First-principles data

1. CoAu2In2 (P3m1, #156): DFT (PBEsol) magnetic moment per atom 0.19 μB per atom
2. Sr2SnO2Se2 (C2/m, #12): SevenNet-l3i5 (machine-learned potential) heat of formation -1.85 eV per atom
3. Hg4MgZnSe4Te2 (C222, #21): GAM heat of formation -0.24 eV per atom
4. silicon dioxide (P-3m1, #164): DD-r2SCANH calculated band-gap energy 10.82 eV [lab value: SiO2 (phase not stated): band gap = 8.8 eV (approximate value)]